Simulation summary

At the PBEsol on HSE06 geometries level, Cu on Zn's site next to S on O's site in wurtzite ZnO (space group P63mc) (charge +1, spin 1, about Cs symmetry, nucleus: Zn with 4 O at 1.94 to 2.03 Å, 3.03 Å from the atom with the most spin) (remark: another electronic state than HSE06's) shows a ⁶⁷Zn quadrupolar coupling constant C_Q of 13.3 MHz and an integrated spin magnetization in the atom's Voronoi volume of 0.009 electrons.
At the r2SCAN+rVV10 on r2SCAN geometries level, an extra Ga atom in densified amorphous SiO2 (Fermi level at mid-gap) (remark: not checked against measurements; the glass is a bond-switching model) shows a most stable charge state of 1 e.